NbTeO5 [P1] was studied in r2SCAN meta-GGA, where its electron mass (at 11° from b) equals 1.0 m_e, its electron mass (at 16° from the normal to the ab plane) equals 1.3 m_e and its electron mass (at 15° from a) equals 1.5 m_e.

Within r2SCAN+rVV10, orthorhombic Cl2 Hg1 I1 Rb1 [Pmmn] is found to have an electron mass (along c) of 0.49 m_e, an electron mass (along b) of 0.54 m_e and an electron mass (along a) of 0.94 m_e.